Calculated properties

We ran PBEsol+U on Be3ZnS3Te in R3m and found that its computed band gap is 1.43 eV.